formula	space group	system	method	remark	result
Ca-doped monoclinic Hf0.5Zr0.5O2 (P21/c) with Ca on 3.12% of cation sites and charge-compensating vacancies on 1.56% of O sites	-	clamped to the polar phase's (111) plane at +1% biaxial strain, in its own lowest orientation, one quasi-random Zr16Hf15CaO63 cell	r2SCAN+rVV10	not checked against measurements	theoretical band gap (counting any defect levels) 4.0 eV
gaseous TaCl2(NH2)	-	name: amidodichlorotantalum	B2GP-PLYP-D3(BJ)//ωB97X-D3(BJ)	a ground state's spin is unsure	electronic energy of the triplet relative to the singlet 0.01 eV
CdF2 (111)	-	reaction Cd* + 2 F* + 2 CH4(g) → Cd vacancy + Cd(CH3)2(g) + 2 HF(g) at a top Cd atom (originally bonded to 7 F), 1.50 nm² cell	ωB97M-V//r2SCAN+rVV10	r2SCAN+rVV10 missed its lab check on which materials etch	overall reaction energy per atom removed 6.10 eV
NbLiO3	R3c, No. 161	LiNbO3-type structure, in uniaxial strain normal to (11-20), lateral lattice held	HSE06 on r2SCAN geometries	on a coarse k-mesh that may miss the band edges	band gap (at r2SCAN's highest stress) 4.78 eV
gaseous NCl2Br⁺	-	doublet, cation of: bromodichloroamine	ωB97X-D3(BJ)	-	Hirshfeld charge on the N atom 0.03 e; Hirshfeld charge on each Cl atom 0.30 e; Hirshfeld charge on the Br atom 0.37 e; Hirshfeld spin population on the N atom 0.49; Hirshfeld spin population on each Cl atom 0.17; Hirshfeld spin population on the Br atom 0.16
transition state of the gas-phase abstraction Ti(N(CH3)2)4 + H → Ti(CH3NCH2)(N(CH3)2)3 + H2	-	doublet path	ωB97X-D3(BJ)	-	C-H distance (breaking bond) 1.25 Å; C-H Mayer bond order (breaking bond) 0.64; H-H distance (forming bond) 1.09 Å; H-H Mayer bond order (forming bond) 0.31
otherwise clean Si(001)-2×1, with its top three layers of Ge	-	reaction H* + H* → H2(g) (recombinative desorption) at neighbouring atoms of two dimers in one row (Ge-H and Ge-H), 2.36 nm² cell	RPBE//r2SCAN+rVV10	not checked against measurements; a state with two lone dangling bonds may have a lower, spin-polarized form; includes a rearrangement after desorption	desorption energy of the gaseous product -0.28 eV
pre-reaction complex of the gas-phase ligand exchange PtCl2(CO)2 + AlI3 → PtClI(CO)2 + AlClI2	-	singlet	PBE0-D3(BJ)//ωB97X-D3(BJ)	not checked against measurements	enthalpy at 298 K relative to the separated reactants -79.0 kJ/mol
a-SiO2 with 4.1 OH/nm²	-	reaction O-H* + BCl3 → O-BCl2* + HCl (first ligand exchange), 1.45 nm² cell	r2SCAN+rVV10	one patch of a glass that a learned potential made	length of the new B-O bond in the product 1.35 Å
F adsorbed on Ir(111)	-	1.7 F atoms/nm², most stable site	BEEF-vdW on rescaled rev-vdW-DF2 geometries	the same calculation in rev-vdW-DF2 missed its lab check on pure metals	adsorption energy (F taken from gaseous HF minus ½ H2, negative if exothermic) 0.23 eV
aqueous half-reaction [VO(OH)(H2O)4]⁺ + e⁻ ⇌ [V(OH)3(H2O)3]	-	-	LC-ωPBE-D3(BJ)/SMD//B3LYP-D4 with no outer waters and a literature proton hydration energy	the same calculation in ωB97M-V/SMD missed its lab check; the method's mean absolute error on like measurements is 0.44 V	standard reduction potential vs SHE 0.02 V
the gas-phase dissociation WEtF5 → WF5 + C2H5	-	-	r2SCAN-D4//ωB97X-D3(BJ)	not checked against measurements	bond dissociation energy at 0 K 2.06 eV